First-principles data

With rev-vdW-DF2, we obtain for CH₃I on Al-terminated D0₂₃-ZrAl₃(110) a nearest-neighbour I_ads–Al_surf distance of 2.95 Å, a largest C-H bond length inside the adsorbate of 1.10 Å and a d(C–I) in the adsorbate of 2.17 Å.